Simulation summary

compound; space group; case; theory; remark; result; lab value
CoAgAl₂; No. 123; (110)-oriented surface, 6.1 Å thick layer; DFT (PBEsol); -; net moment 0.09 μB/atom; -
Ga (gallium); No. 64; (010)-oriented surface, 3.9 Å thick layer; PBE+rVV10L; -; work function 4.09 eV; Ga (Cmce): work function 4.32 eV (polycrystal, photoelectric effect)
ordered Ba₀.₅Sr₀.₅CrO₃; No. 225; -; DFT (PBEsol); doubtful; density of states within about 0.4 eV of the Fermi level 0.553 states/eV per atom; -
ordered KI₀.₅Br₀.₂₅Cl₀.₂₅; No. 139; -; DFT (PBEsol); -; energy of formation -1.70 eV/atom; -
MgNi2O4; I41/a; Ag substituting for Mg, 1 in 4; mBJ; -; calculated gap between filled and empty levels 0.000 eV; -
diamond cubic silicon; No. 227; (001)-oriented surface, 5.4 Å film with H-terminated surfaces; DFT (PBEsol); -; "distance between the film's outermost nuclei other than H 4.021 Å; shortest distance between two atoms other than H 2.338 Å"; -
InGa₂N₃; No. 44; (010)-oriented surface, 20.0 Å thick layer; rev-vdW-DF2; -; electron affinity 5.41 eV; -
Cd₄S₃O; No. 221; -; MACE-MPA-0 (machine-learned potential); -; volume 19.0 Å³/atom; -